DFT results

Within DFT-r2SCAN, C in an interstitial position complexed with a substitutional Ge impurity in silicon (net charge 0 e) (remark: such values missed their lab check; one k-point can split like atoms by about 0.3 eV; the frozen core may make Si's shifts 10 to 20% too large) is found to have a Si 2p initial-state CLS (binding-energy scale, perfect-crystal reference) of one atom at a distance of 1.1 Å from the defect centre of 0.17 eV, a Si 2p initial-state CLS (binding-energy scale, perfect-crystal reference) of one atom at a distance of 2.1 Å from the defect centre of 0.50 eV, an initial-state contribution to the Si 2p XPS binding-energy shift from the pristine crystal, averaged over 2 atoms 3.0 Å from the defect centre of -0.21 eV, an initial-state contribution to the Si 2p XPS binding-energy shift from the pristine crystal, averaged over 2 atoms 3.4 Å from the defect centre of 0.09 eV, an initial-state contribution to the Si 2p XPS binding-energy shift from the pristine crystal, averaged over 2 atoms 3.5 Å from the defect centre of -0.04 eV and a Si 2p initial-state CLS (binding-energy scale, perfect-crystal reference) of one atom at a distance of 3.7 Å from the defect centre of 0.10 eV.